When the (10-11) surface of rhombohedral LuFe2Co (space group No. 166) is calculated with DFT (r2SCAN), the workfunction is 3.3 eV.
We ran DFT (r2SCAN) on the (111) surface of tetragonal Mg3Au2Hg (space group No. 123) and found that its workfunction is 4.0 eV.